Calculations on trigonal Cs₃Cd₂GeBr₉ [P-3m1] with r2SCAN+rVV10 yield a density of states effective mass for electrons of 0.25 mₑ, an effective density of states in the conduction band at 300 K of 3.1e+18 cm⁻³, a spacing of the two lowest CBs of 2.03 eV, a hole effective mass mp* of 0.65 mₑ, a hole density-of-states effective mass of 1.0 mₑ and a Nv at 300 K of 2.6e+19 cm⁻³.
Calculations on trigonal CsLiPdF₆ [P312] with r²SCAN yield a density of states effective mass for electrons of 14 mₑ, an effective density of states in the conduction band at 300 K of 1.3e+21 cm⁻³, a spacing of the two lowest CBs of 0.01 eV, a hole effective mass mp* of 14 mₑ, a hole density-of-states effective mass of 21 mₑ and a Nv at 300 K of 2.4e+21 cm⁻³.
With r²SCAN, we obtain for hexagonal Ba₅Re₃O₁₅(NO₃) [P6₃cm] a density of states effective mass for electrons of 14 mₑ, an effective density of states in the conduction band at 300 K of 1.3e+21 cm⁻³, a spacing of the two lowest CBs of 0.00 eV, a hole effective mass mp* of 15 mₑ, a hole density-of-states effective mass of 12 mₑ and a Nv at 300 K of 1e+21 cm⁻³.
With r2SCAN+rVV10, we obtain for monoclinic Rb₃TiSe₃ [C2/m] a density of states effective mass for electrons of 1.4 mₑ, an effective density of states in the conduction band at 300 K of 4e+19 cm⁻³, a splitting between the lowest CB and the next like-spin CB of 0.03 eV, a hole effective mass mp* of 29 mₑ, a hole density-of-states effective mass of 15 mₑ and a Nv at 300 K of 1.5e+21 cm⁻³.